Computed values

Within r2SCAN with spin–orbit coupling, the lanthanum iron gallium carbide La2Fe2Ga2C [No. 12] is found to have a mL(Fe) with the spin axis along [0.71 0 1] of 0.046 Bohr magnetons and a Fe orbital magnetic moment (spin quantization axis along b) of 0.039 Bohr magnetons.

Within r2SCAN with spin–orbit coupling, CrGeSe3 [P21/m] is found to have a mL(Cr) with the spin axis along [1 0 −0.36] of 0.002 Bohr magnetons and a Cr orbital magnetic moment (spin quantization axis along b) of -0.009 Bohr magnetons.

Within r2SCAN with spin–orbit coupling, the scandium manganese boride ScMnB4 [No. 55] is found to have a Mn orbital moment for magnetization along the c axis of 0.019 Bohr magnetons and a Mn orbital magnetic moment (spin quantization axis along b) of -0.001 Bohr magnetons.

chromium niobate [No. 12] was studied in r2SCAN with spin–orbit coupling, where its Cr orbital magnetic moment (spin quantization axis along [201]) equals -0.026 Bohr magnetons.

Within r2SCAN with spin–orbit coupling, the niobium manganese silicide Nb2MnSi3 [No. 194] is found to have a Nb orbital moment for magnetization along the c axis of -0.011 Bohr magnetons, a Mn orbital moment for magnetization along the c axis of 0.037 Bohr magnetons, a m_orb(Nb) for M ∥ a of -0.001 Bohr magnetons and a m_orb(Mn) for M ∥ a of 0.016 Bohr magnetons.

Within r2SCAN with spin–orbit coupling, the Mn-Co-Ru-Zn compound MnCoRuZn [No. 216] is found to have a Mn orbital magnetic moment (spin quantization axis along [1 −1 1]) of 0.020 Bohr magnetons, a Ru orbital magnetic moment (spin quantization axis along [1 −1 1]) of 0.036 Bohr magnetons, a Mn orbital magnetic moment (spin quantization axis along [110]) of 0.023 Bohr magnetons and a Ru orbital magnetic moment (spin quantization axis along [110]) of 0.018 Bohr magnetons.

the Cr-Be compound CrBe12 [No. 139] was studied in r2SCAN with spin–orbit coupling, where its Cr orbital moment for magnetization along the c axis equals -0.012 Bohr magnetons and its m_orb(Cr) for M ∥ a equals -0.007 Bohr magnetons.

Within r2SCAN with spin–orbit coupling, the Ir-Pd-Pt compound IrPd2Pt6 [No. 12] is found to have an Ir orbital magnetic moment (spin quantization axis along [101]) of 0.078 Bohr magnetons, a Pd orbital magnetic moment (spin quantization axis along [101]) of -0.002 Bohr magnetons and an Ir orbital magnetic moment (spin quantization axis along b) of 0.068 Bohr magnetons.

Within r2SCAN with spin–orbit coupling, the Mn-Ir-Zn compound MnIrZn2 [No. 123] is found to have a Mn orbital magnetic moment (spin quantization axis along b) of 0.036 Bohr magnetons and a Mn orbital moment for magnetization along the c axis of 0.052 Bohr magnetons.

ZrCoNi [Imma] was studied in r2SCAN with spin–orbit coupling, where its Zr orbital magnetic moment (spin quantization axis along b) equals -0.005 Bohr magnetons, its mL(Zr) with the spin axis along [1 0 −0.63] equals -0.001 Bohr magnetons, its mL(Co) with the spin axis along [1 0 −0.63] equals 0.069 Bohr magnetons and its mL(Ni) with the spin axis along [1 0 −0.63] equals 0.005 Bohr magnetons.

Within r2SCAN with spin–orbit coupling, Ti8MnCu3 [P4/mmm] is found to have a Mn orbital moment for magnetization along the c axis of 0.005 Bohr magnetons and a m_orb(Mn) for M ∥ a of 0.006 Bohr magnetons.

Within r2SCAN with spin–orbit coupling, the Fe-Pd-Bi compound FePd6Bi [No. 123] is found to have a Fe orbital moment for magnetization along the c axis of 0.053 Bohr magnetons and a Fe orbital magnetic moment (spin quantization axis along [110]) of 0.061 Bohr magnetons.

Within r2SCAN with spin–orbit coupling, the Fe-Co compound FeCo6 [No. 166] is found to have a Fe orbital moment for magnetization along the c axis of 0.052 Bohr magnetons and a m_orb(Fe) for M ∥ a of 0.050 Bohr magnetons.

Within r2SCAN with spin–orbit coupling, the manganese titanium sulfide MnTiS4 [No. 10] is found to have a Mn orbital magnetic moment (spin quantization axis along b) of 0.004 Bohr magnetons and a mL(Mn) with the spin axis along [1 0 0.12] of 0.003 Bohr magnetons.

Within r2SCAN with spin–orbit coupling, the Y-Co-Cu compound YCo2Cu [No. 160] is found to have an Y orbital moment for magnetization along the c axis of -0.004 Bohr magnetons and a m_orb(Y) for M ∥ a of -0.010 Bohr magnetons.

the molybdenum iron boride MoFe2B4 [No. 71] was studied in r2SCAN with spin–orbit coupling, where its mL(Fe) with the spin axis along [0 1 −0.17] equals 0.035 Bohr magnetons and its m_orb(Fe) for M ∥ a equals 0.027 Bohr magnetons.

the iron nickel copper germanide FeNiCuGe2 [No. 51] was studied in r2SCAN with spin–orbit coupling, where its Fe orbital moment for magnetization along the c axis equals 0.049 Bohr magnetons, its Fe orbital magnetic moment (spin quantization axis along b) equals 0.037 Bohr magnetons and its Ni orbital magnetic moment (spin quantization axis along b) equals 0.011 Bohr magnetons.

Within r2SCAN with spin–orbit coupling, the Ti-Mn-Co compound TiMn2Co5 [No. 139] is found to have a Ti orbital moment for magnetization along the c axis of -0.017 Bohr magnetons, a Mn orbital moment for magnetization along the c axis of 0.011 Bohr magnetons and a m_orb(Mn) for M ∥ a of 0.015 Bohr magnetons.

the Cr-Zn compound CrZn5 [No. 189] was studied in r2SCAN with spin–orbit coupling, where its Cr orbital moment for magnetization along the c axis equals -0.013 Bohr magnetons and its m_orb(Cr) for M ∥ a equals -0.014 Bohr magnetons.

KFe(SeO4)2 [No. 12] was studied in r2SCAN with spin–orbit coupling, where its mL(Fe) with the spin axis along [0.97 −0.23 1] equals 0.015 Bohr magnetons and its mL(Fe) with the spin axis along [−0.83 0.92 1] equals 0.014 Bohr magnetons.

Within r2SCAN with spin–orbit coupling, the yttrium manganese silicide YMnSi [No. 129] is found to have a Mn orbital moment for magnetization along the c axis of 0.008 Bohr magnetons and a m_orb(Mn) for M ∥ a of 0.012 Bohr magnetons.

the Hf-Ti-Mn-Fe compound HfTiMnFe [No. 99] was studied in r2SCAN with spin–orbit coupling, where its Hf orbital moment for magnetization along the c axis equals -0.086 Bohr magnetons, its Ti orbital moment for magnetization along the c axis equals -0.014 Bohr magnetons, its Fe orbital moment for magnetization along the c axis equals 0.033 Bohr magnetons and its m_orb(Ti) for M ∥ a equals -0.024 Bohr magnetons.

the Ni-Pt-Ag compound NiPt2Ag [No. 123] was studied in r2SCAN with spin–orbit coupling, where its Ni orbital moment for magnetization along the c axis equals 0.039 Bohr magnetons, its Pt orbital moment for magnetization along the c axis equals 0.082 Bohr magnetons, its m_orb(Ni) for M ∥ a equals 0.000 Bohr magnetons, its m_orb(Pt) for M ∥ a equals 0.105 Bohr magnetons and its m_orb(Ag) for M ∥ a equals -0.004 Bohr magnetons.

Within r2SCAN with spin–orbit coupling, AlCrSbO6 [No. 102] is found to have a m_orb(Cr) for M ∥ a of -0.028 Bohr magnetons.

Mn2NiPtN [P4/mmm] was studied in r2SCAN with spin–orbit coupling, where its Mn orbital moment for magnetization along the c axis equals 0.013 Bohr magnetons and its m_orb(Mn) for M ∥ a equals 0.017 Bohr magnetons.

Within r2SCAN with spin–orbit coupling, the Mn-Fe-Ga compound Mn4FeGa [No. 12] is found to have a Fe orbital moment for magnetization along the c axis of 0.038 Bohr magnetons and a Fe orbital magnetic moment (spin quantization axis along b) of 0.039 Bohr magnetons.

the chromium vanadium telluride Cr2VTe4 [No. 12] was studied in r2SCAN with spin–orbit coupling, where its mL(Cr) with the spin axis along [1 0 0.52] equals 0.019 Bohr magnetons, its mL(V) with the spin axis along [1 0 0.52] equals -0.035 Bohr magnetons and its Cr orbital magnetic moment (spin quantization axis along b) equals 0.021 Bohr magnetons.

Within r2SCAN with spin–orbit coupling, MnPt12Sn3 [P4/mmm] is found to have a Mn orbital moment for magnetization along the c axis of 0.026 Bohr magnetons and a Mn orbital magnetic moment (spin quantization axis along [110]) of 0.027 Bohr magnetons.

Within r2SCAN with spin–orbit coupling, the iron cobalt arsenide FeCoAs4 [No. 10] is found to have a mL(Fe) with the spin axis along [0.78 0 1] of 0.013 Bohr magnetons, a mL(Co) with the spin axis along [0.78 0 1] of 0.037 Bohr magnetons, a Fe orbital magnetic moment (spin quantization axis along b) of 0.015 Bohr magnetons and a Co orbital magnetic moment (spin quantization axis along b) of 0.019 Bohr magnetons.

the Sc-Ti-In compound ScTi2In4 [No. 139] was studied in r2SCAN with spin–orbit coupling, where its Ti orbital moment for magnetization along the c axis equals -0.029 Bohr magnetons and its m_orb(Ti) for M ∥ a equals -0.028 Bohr magnetons.

VIrSi [Pnma] was studied in r2SCAN with spin–orbit coupling, where its m_orb(V) for M ∥ a equals 0.034 Bohr magnetons, its m_orb(Ir) for M ∥ a equals 0.010 Bohr magnetons, its V orbital magnetic moment (spin quantization axis along b) equals 0.032 Bohr magnetons and its Ir orbital magnetic moment (spin quantization axis along b) equals 0.005 Bohr magnetons.

Within r2SCAN with spin–orbit coupling, Na2Mn(AsO4)(CO3) [No. 11] is found to have a Mn orbital magnetic moment (spin quantization axis along b) of -0.008 Bohr magnetons.